Within DFT-HSE06, a neutral Zn monovacancy (V(Zn)) (site 3 of 3) in ordered Cd₀.₂₅Zn₀.₇₅S₀.₂₅Te₀.₇₅ [Pm, no. 6] (32-atom simulation cell) (remark: doubtful: the run may have ended in a false, metastable or unconverged electronic or spin state) is found to have a theoretical largest spacing between adjacent energy levels near the Fermi level of 1.791 eV and a theoretical electronic gap between occupied and empty levels of 0.000 eV. A Sb-on-Te substitution (Sb(Te)) (next to 3 Ba, 2 Ca and 1 Sr) in ordered Ba₀.₅Sr₀.₂₅Ca₀.₂₅Te [P2/m, no. 10] (on 1 of 16 sublattice sites) was studied in HSEsol, where its theoretical largest spacing between adjacent energy levels near the Fermi level equals 1.039 eV, its theoretical electronic gap between occupied and empty levels equals 0.664 eV, its net spin magnetisation per cell equals 1 Bohr magnetons and its maximum spin magnetic moment on a single atom equals 0.518 Bohr magnetons. A neutral Al-on-Sc antisite defect (Al(Sc)) (site 3 of 3) in AlIn₃Sc₃N₇ [R3m, no. 160] (42-atom simulation cell) was studied in DFT-HSE06, where its theoretical largest spacing between adjacent energy levels near the Fermi level equals 2.238 eV and its theoretical electronic gap between occupied and empty levels equals 2.238 eV. An O-on-N substitution (O(N)) in SrHN [Cmcm, no. 63] (on 1 of 16 sublattice sites) was studied in DFT-HSE06, where its theoretical largest spacing between adjacent energy levels near the Fermi level equals 2.066 eV and its theoretical electronic gap between occupied and empty levels equals 0.000 eV. Within SCAN, a Ga-on-As substitution (Ga(As)) in Sb₂AsS₂ [C2/m, no. 12] (25% Ga-doped) is found to have a theoretical largest spacing between adjacent energy levels near the Fermi level of 0.543 eV and a theoretical electronic gap between occupied and empty levels of 0.543 eV. A neutral Al monovacancy (V(Al)) (site 5 of 5) in Al₅Ga₂P₄As₃ [P1, no. 1] (28-atom simulation cell) was studied in PBEsol+D3(BJ) (remark: doubtful: the moment doesn't fit the electron count, so bands are partly filled on this k-mesh), where its theoretical largest spacing between adjacent energy levels near the Fermi level equals 1.145 eV and its theoretical electronic gap between occupied and empty levels equals 0.000 eV. Within EV93, a Cd-on-Hg substitution (Cd(Hg)) (site 1 of 2) in Hg₃BeS₄ [I4̄2m, no. 121] (on 1 of 24 sublattice sites) is found to have a theoretical largest spacing between adjacent energy levels near the Fermi level of 1.030 eV and a theoretical electronic gap between occupied and empty levels of 1.030 eV. Within PBEsol+D3, ordered Mg₀.₂Zn₀.₈S₀.₈Se₀.₂ [Imm2, no. 44] is found to have a theoretical largest spacing between adjacent energy levels near the Fermi level of 2.122 eV and a theoretical electronic gap between occupied and empty levels of 2.122 eV. Al12GeP7As2Sb2 [P1] (close pair) was studied in DFT-r2SCAN, where its theoretical largest spacing between adjacent energy levels near the Fermi level equals 0.613 eV and its theoretical electronic gap between occupied and empty levels equals 0.264 eV. A neutral B-on-N antisite (site 1 of 3) in B5N3PAs [Imm2] (50-atom cell) was studied in DFT-HSE06, where its theoretical largest spacing between adjacent energy levels near the Fermi level equals 0.682 eV and its theoretical electronic gap between occupied and empty levels equals 0.000 eV. Within DFT-HSE06, a neutral Y monovacancy (V(Y)) (site 1 of 2) in ordered YSc₁.₅Al₀.₅N₃ [Pm, no. 6] (24-atom simulation cell) is found to have a theoretical largest spacing between adjacent energy levels near the Fermi level of 1.708 eV and a theoretical electronic gap between occupied and empty levels of 0.000 eV. A neutral O monovacancy (V(O)) (next to 6 La) in LuY₂La₃O₉ [P3m1, no. 156] (45-atom simulation cell) was studied in DFT-HSE06, where its theoretical largest spacing between adjacent energy levels near the Fermi level equals 3.392 eV and its theoretical electronic gap between occupied and empty levels equals 1.712 eV. ordered CuGa₀.₅Al₀.₅SSe [C2, no. 5] was studied in DFT-HSE06, where its theoretical largest spacing between adjacent energy levels near the Fermi level equals 2.177 eV and its theoretical electronic gap between occupied and empty levels equals 2.177 eV. In the lab, undoped MgTe (β, wurtzite, P63mc) shows a band gap of 3.49 eV (direct). Within DFT-PBEsol, an Ir-on-Mg substitution (Ir(Mg)) in wurtzite MgTe (2.78% Ir-doped) (remark: doubtful) is found to have a theoretical largest spacing between adjacent energy levels near the Fermi level of 0.810 eV. HgTl₂Se₂ [P2₁/c, no. 14] was studied in evGW0@r2SCAN, where its theoretical largest spacing between adjacent energy levels near the Fermi level equals 1.040 eV and its theoretical electronic gap between occupied and empty levels equals 1.040 eV. P substituting for N (next to 3 Ga and 3 Sc) in Sc3InGa2N6 [Pm] (1 in 12) was studied in r2SCAN+D3(BJ)+SOC, where its theoretical largest spacing between adjacent energy levels near the Fermi level equals 0.940 eV and its theoretical electronic gap between occupied and empty levels equals 0.940 eV.